We ran B3LYP-D4/C-PCM on the intermediate in the aqueous cleavage of the B-O bond of [B(OH)F2-OSiH3]⁻ (a cluster model of borosilicate glass) by acid hydrolysis with H3O⁺ (3 further explicit waters, etchant at 1 mol/L, dissociative path; at this point: with the bond broken and nothing in its place) and found that its B-O distance (bond to the leaving group) is 2.552 Å.